r²SCAN gives the (311) surface plane of ZrCu$_{4}$Al in #216 a surface energy γ of 1.68 J m-2.

r²SCAN gives Y3AsS3 in I4132 a density of 4.02 g/cm³, an energy relative to the most stable decomposition products of 19 meV/atom and a cohesive energy of the solid of 5.66 eV/atom.

r²SCAN+rVV10 gives AgIn$_{5}$Se$_{8}$ in #216 a density of 5.96 g/cm³, an energy relative to the most stable decomposition products of -4 meV/atom and a cohesive energy of the solid of 3.35 eV/atom.

r²SCAN predicts that the (20$\bar{2}$1) surface plane of niobium phosphide in #194 has a work function φ of 4.19 eV.

r²SCAN predicts that Ti5Au4 in C2/m has an E$_{form}$ of -0.41 eV/atom.

r²SCAN+rVV10 predicts that RbMgSiTe$_{3}$ in #12 has an incompressibility of 26 GPa.

r²SCAN+rVV10 predicts that KMg$_{2}$Al$_{2}$SbTe$_{4}$ in #5 has a density of 3.80 g/cm³, an energy relative to the most stable decomposition products of 117 meV/atom and a cohesive energy of the solid of 3.21 eV/atom.

r²SCAN+rVV10 gives Be6BPO4N4 in Pnma an incompressibility of 247 GPa.